Simulation summary

compound, symmetry, system, theory, remark, result, experimental value
wurtzite-stannite Cu₂ZnGeS₄, Pmn2₁, -, DFT (PBEsol), -, strong-absorption onset (α = 10 μm⁻¹) 1.926 eV; optical reflectance for 589 nm light 30.24 %; refractive index at 589 nm 3.311; absorption index k at 589 nm 0.634; refractive index at 193 nm 2.320; absorption index k at 193 nm 1.949, "Cu2ZnGeS4 (phase not stated): refractive index = 2.65 (at 886 nm, at photon energy 1.4 eV)"
TiGe, Cmcm, "(001) surface, 9.2 Å film", vdW-DF2, -, N(E) within ~0.2 eV of E_F 0.487 states/eV per atom, -
Zr₆PtSb₂, P31m, "point defect As_Sb, 1 in every 12 substituted", DFT (r2SCAN), -, cell parameter a 7.827 angstrom; unit cell dimension c 3.708 angstrom; avg. dopant–NN distance (9 neighbors) 2.931 angstrom; relative change in volume per atom -0.665 %, -
AgInSn (112̄0) surface, R3m, slab thickness = 6.7 Å, DFT (r2SCAN), doubtful, N(E) within ~0.2 eV of E_F 0.245 states/eV per atom, -
4H-Ag, P6₃/mmc, "point defect Ga_Ag (site 2 of 2), dopant: Ga, 6.25%", DFT (PBEsol), -, N(E) within ~0.4 eV of E_F 0.309 states/eV per atom, -
Ti2W10Al3Cu, Fmm2, -, DFT (PBEsol), -, average volume per atom 15 Å^3/atom, -
TaPd, P4/mmm, -, DFT (PBEsol), -, N(E) within ~0.4 eV of E_F 0.704 states/eV per atom, -
IrAg₂CuAl₄ (112̄0) surface, P3m1, slab thickness = 10.5 Å, DFT (LDA), "doubtful: the cells may differ in a second way, such as a distortion that only some of them made, so their differences needn't come from the stated change", electron work function 4.8 eV, -
Mn₇Fe, Fm3̄m, "vanadium-for-Mn substitution (next to 12 Mn), 1 in every 28 substituted", DFT (r2SCAN), doubtful, N(E) within ~0.4 eV of E_F 0.819 states/eV per atom, -
V3GaO8, P1, "P substituting for O (site 6 of 8), 1 in 24", DFT (r2SCAN), "doubtful: the cells may differ in a second way, such as a distortion that only some of them made, so their differences needn't come from the stated change", largest local magnetic moment (spin contribution) 1.083 μB, -
Cs₂HgF₆ (110) surface, Fm3̄m, slab thickness = 9.6 Å, DFT (r2SCAN), -, electron work function 7.5 eV, -
CaCuSn (101̄0) surface, P6̄2m, slab thickness = 6.4 Å, hybrid DFT (HSE06), doubtful: it includes the strain energy of another functional's geometry, E_surf 0.9 J m-2, -
NaLi2Nb3Rh3In3, Imm2, -, SevenNet-l3i5 (machine-learned potential), -, aggregate shear-wave velocity V_S 1.519 km s⁻¹; Debye temperature Θ_D from the average sound velocity 201.5 K, -
Zr₅NbC₆ (010) surface, C2/m, slab thickness = 4.9 Å, DFT (r2SCAN), -, electron work function 3.3 eV, -
ζ-Fe2N-type W₂C, -, "vanadium-for-W substitution, 1 in every 16 substituted", HISS, -, N(E) within ~0.4 eV of E_F 0.369 states/eV per atom, -
MgPb₂SSe₂ (100) surface, Imm2, slab thickness = 4.1 Å, DFT (PBEsol), -, E_surf 0.3 J m-2, -